Simulation summary

Li5MgVNiAs4 (I222)
functional: r2SCAN+rVV10
mass per unit volume: 3.79 g/cm^3
E_coh: 3.33 eV atom⁻¹